Compound  Symmetry  Theory  Oxidation limit against Li [V]  Reduction limit against Li [V]  Capacity for Li of the first step of oxidation [mAh/g]  Capacity for Li of the first step of reduction [mAh/g]
layered Li2MnO3  C2/m  r²SCAN+U  3.75  1.61  275  229